Computed values

EAM (force field) run on PtCoFe₁₄ [I4/mmm] finished: elastic stiffness constant C44 = 124.8 GPa, Poisson's ratio (Voigt–Reuss–Hill average) = 0.306, aggregate compressional wave velocity VP = 5.659 km/s, shear sound speed (polycrystalline) = 2.990 km/s, elastic Debye temperature θD = 439.7 K
PET-MAD-S 1.6 (machine-learned potential) run on CrAgCuO₄ [I4̄] finished: elastic stiffness constant C44 = 13.61 GPa, Poisson's ratio (Voigt–Reuss–Hill average) = 0.432, aggregate compressional wave velocity VP = 4.095 km/s, shear sound speed (polycrystalline) = 1.415 km/s, elastic Debye temperature θD = 194.8 K
MACE-MPA-0 (machine-learned potential) run on Ru₃Ir₃Nb₂ [P3̄m1] finished: elastic stiffness constant C44 = 111.9 GPa, Poisson's ratio (Voigt–Reuss–Hill average) = 0.313, aggregate compressional wave velocity VP = 5.822 km/s, shear sound speed (polycrystalline) = 3.040 km/s, elastic Debye temperature θD = 410.1 K
r²SCAN run on RhBaO₆I [P312] finished: elastic stiffness constant C44 = 36.64 GPa, Poisson's ratio (Voigt–Reuss–Hill average) = 0.327, aggregate compressional wave velocity VP = 5.249 km/s, shear sound speed (polycrystalline) = 2.660 km/s, elastic Debye temperature θD = 357.8 K
r²SCAN run on AlPd₃ [Pm3̄m] finished: elastic stiffness constant C44 = 90.21 GPa, Poisson's ratio (Voigt–Reuss–Hill average) = 0.359, aggregate compressional wave velocity VP = 5.134 km/s, shear sound speed (polycrystalline) = 2.410 km/s, elastic Debye temperature θD = 330.9 K
PET-OMat-S (machine-learned potential) run on MoTi₅Si₂ [P4̄m2] finished: elastic stiffness constant C44 = 53.77 GPa, Poisson's ratio (Voigt–Reuss–Hill average) = 0.309, aggregate compressional wave velocity VP = 6.485 km/s, shear sound speed (polycrystalline) = 3.408 km/s, elastic Debye temperature θD = 457.0 K
PET-MAD-S 1.6 (machine-learned potential) run on AlPdCaGe [R3m] finished: elastic stiffness constant C44 = 28.41 GPa, Poisson's ratio (Voigt–Reuss–Hill average) = 0.293, aggregate compressional wave velocity VP = 4.822 km/s, shear sound speed (polycrystalline) = 2.610 km/s, elastic Debye temperature θD = 315.5 K
PET-OMat-S (machine-learned potential) run on Al₃Cu₂Lu [P6/mmm] finished: elastic stiffness constant C44 = 73.90 GPa, Poisson's ratio (Voigt–Reuss–Hill average) = 0.222, aggregate compressional wave velocity VP = 5.369 km/s, shear sound speed (polycrystalline) = 3.211 km/s, elastic Debye temperature θD = 416.7 K
PET-OMat-S (machine-learned potential) run on MgZn3STe3 [R3m] finished: elastic stiffness constant C44 = 17.44 GPa, Poisson's ratio (Voigt–Reuss–Hill average) = 0.304, aggregate compressional wave velocity VP = 3.828 km/s, shear sound speed (polycrystalline) = 2.032 km/s, elastic Debye temperature θD = 221.9 K
MACE-MPA-0 (machine-learned potential) run on InPbCsCl₆ [P312] finished: elastic stiffness constant C44 = 3.85 GPa, Poisson's ratio (Voigt–Reuss–Hill average) = 0.320, aggregate compressional wave velocity VP = 2.175 km/s, shear sound speed (polycrystalline) = 1.120 km/s, elastic Debye temperature θD = 109.4 K
SevenNet-l3i5 (machine-learned potential) run on MnRu3Al2 [P4/mmm] (remark: not the ground state) finished: elastic stiffness constant C44 = 83.05 GPa, Poisson's ratio (Voigt–Reuss–Hill average) = 0.334, aggregate compressional wave velocity VP = 6.193 km/s, shear sound speed (polycrystalline) = 3.096 km/s, elastic Debye temperature θD = 435.4 K
GFN1-xTB (tight binding) run on Al₂Ga₂NP₃ [P3m1] finished: elastic stiffness constant C44 = 28.60 GPa, Poisson's ratio (Voigt–Reuss–Hill average) = 0.294, Vickers hardness predicted by an empirical model = 5.288 GPa, aggregate compressional wave velocity VP = 6.159 km/s, shear sound speed (polycrystalline) = 3.329 km/s, elastic Debye temperature θD = 409.4 K